Crystal & Space group & Method & Result \\
\hline
TaZn3 & P-6m2 & MACE-MPA-0 (machine-learned potential) & Voigt–Reuss–Hill shear modulus 21.09 GPa; VRH-averaged elastic modulus E 58.92 GPa; single-crystal elastic constant C11 113.2 GPa; single-crystal elastic constant C12 99.86 GPa; single-crystal elastic constant C13 64.18 GPa; single-crystal elastic constant C33 173.1 GPa \\
Mo2CP & P63/mmc & MACE-MPA-0 (machine-learned potential) & Voigt–Reuss–Hill shear modulus 146.6 GPa; VRH-averaged elastic modulus E 375.2 GPa; single-crystal elastic constant C11 453.0 GPa; single-crystal elastic constant C12 167.4 GPa; single-crystal elastic constant C13 215.3 GPa; single-crystal elastic constant C33 456.3 GPa \\
GaAl3P3Sb & Cm & PET-OMat-S (machine-learned potential) & Voigt–Reuss–Hill shear modulus 38.83 GPa; VRH-averaged elastic modulus E 97.71 GPa; Poisson's ratio (Voigt–Reuss–Hill average) 0.258; Vickers hardness HV from an empirical formula 5.863 GPa; longitudinal wave speed cL in a polycrystal 6.016 km s⁻¹; transverse sound velocity vt of the polycrystalline aggregate 3.434 km s⁻¹ \\
Mn2GaC & C2/m & PET-OMat-S (machine-learned potential) & Voigt–Reuss–Hill shear modulus 58.00 GPa; VRH-averaged elastic modulus E 153.9 GPa; Poisson's ratio (Voigt–Reuss–Hill average) 0.327; longitudinal wave speed cL in a polycrystal 5.652 km s⁻¹; transverse sound velocity vt of the polycrystalline aggregate 2.865 km s⁻¹; θD from the mean sound velocity 426.6 K \\
CaZr2Ni2 & I4/mmm & PET-OMat-S (machine-learned potential) & Voigt–Reuss–Hill shear modulus 33.32 GPa; VRH-averaged elastic modulus E 88.29 GPa; single-crystal elastic constant C11 134.9 GPa; single-crystal elastic constant C12 62.64 GPa; single-crystal elastic constant C13 68.45 GPa; single-crystal elastic constant C33 96.33 GPa \\
In4Ga3P3As4 & R3m & PET-OMat-S (machine-learned potential) & Voigt–Reuss–Hill shear modulus 30.68 GPa; VRH-averaged elastic modulus E 77.85 GPa; single-crystal elastic constant C11 100.6 GPa; single-crystal elastic constant C12 36.25 GPa; single-crystal elastic constant C13 29.03 GPa; single-crystal elastic constant C33 115.3 GPa \\
Sr5BaO6 & C2/m & rigid-ion Morse (force field) & Voigt–Reuss–Hill shear modulus 38.72 GPa; VRH-averaged elastic modulus E 98.44 GPa; Poisson's ratio (Voigt–Reuss–Hill average) 0.271; longitudinal wave speed cL in a polycrystal 4.838 km s⁻¹; transverse sound velocity vt of the polycrystalline aggregate 2.711 km s⁻¹; θD from the mean sound velocity 345.1 K \\
Li2CaSi & F-43m & PBEsol & Voigt–Reuss–Hill shear modulus 17.29 GPa; VRH-averaged elastic modulus E 44.88 GPa; single-crystal elastic constant C11 53.41 GPa; single-crystal elastic constant C12 28.69 GPa; single-crystal elastic constant C44 21.66 GPa \\
LaNi2B2 & C2/c & MACE-MPA-0 (machine-learned potential) & Voigt–Reuss–Hill shear modulus 48.35 GPa; VRH-averaged elastic modulus E 127.3 GPa; Poisson's ratio (Voigt–Reuss–Hill average) 0.317; longitudinal wave speed cL in a polycrystal 5.061 km s⁻¹; transverse sound velocity vt of the polycrystalline aggregate 2.621 km s⁻¹; θD from the mean sound velocity 370.4 K \\
ScPdGa & P-6m2 & PET-OMat-S (machine-learned potential) & Voigt–Reuss–Hill shear modulus 34.49 GPa; VRH-averaged elastic modulus E 92.34 GPa; single-crystal elastic constant C11 189.8 GPa; single-crystal elastic constant C12 117.5 GPa; single-crystal elastic constant C13 59.29 GPa; single-crystal elastic constant C33 95.70 GPa \\
Hf3Ir6Zn2Ga & Immm & MACE-MPA-0 (machine-learned potential) & Voigt–Reuss–Hill shear modulus 84.39 GPa; VRH-averaged elastic modulus E 225.9 GPa; Poisson's ratio (Voigt–Reuss–Hill average) 0.339; longitudinal wave speed cL in a polycrystal 4.552 km s⁻¹; transverse sound velocity vt of the polycrystalline aggregate 2.248 km s⁻¹; θD from the mean sound velocity 300.4 K \\
Sc2SiGeO7 & Cm & PBEsol & Voigt–Reuss–Hill shear modulus 58.59 GPa; VRH-averaged elastic modulus E 155.2 GPa; maximum phonon frequency at Γ (simulation cell) 1068 cm⁻¹; Poisson's ratio (Voigt–Reuss–Hill average) 0.325; longitudinal wave speed cL in a polycrystal 7.669 km s⁻¹; transverse sound velocity vt of the polycrystalline aggregate 3.907 km s⁻¹ \\
HfAuAl & P-6m2 & MACE-MPA-0 (machine-learned potential) & Voigt–Reuss–Hill shear modulus 65.70 GPa; VRH-averaged elastic modulus E 171.0 GPa; single-crystal elastic constant C11 259.6 GPa; single-crystal elastic constant C12 121.4 GPa; single-crystal elastic constant C13 88.61 GPa; single-crystal elastic constant C33 198.4 GPa \\
ScZrNi4Ga2 & P-6m2 & MACE-MPA-0 (machine-learned potential) & Voigt–Reuss–Hill shear modulus 58.23 GPa; VRH-averaged elastic modulus E 152.4 GPa; single-crystal elastic constant C11 221.5 GPa; single-crystal elastic constant C12 105.8 GPa; single-crystal elastic constant C13 84.28 GPa; single-crystal elastic constant C33 204.9 GPa \\
B2Se2ClF & Amm2 & SevenNet-l3i5+D3(BJ) (machine-learned potential) & Voigt–Reuss–Hill shear modulus 6.73 GPa; VRH-averaged elastic modulus E 17.58 GPa; maximum phonon frequency at Γ (simulation cell) 1219 cm⁻¹; Poisson's ratio (Voigt–Reuss–Hill average) 0.306 \\
CsKTa2O6 & Fm-3m & PBEsol & Voigt–Reuss–Hill shear modulus 128.2 GPa; VRH-averaged elastic modulus E 316.5 GPa; maximum phonon frequency at Γ (simulation cell) 845.9 cm⁻¹; Poisson's ratio (Voigt–Reuss–Hill average) 0.234; longitudinal wave speed cL in a polycrystal 6.841 km s⁻¹; transverse sound velocity vt of the polycrystalline aggregate 4.031 km s⁻¹ \\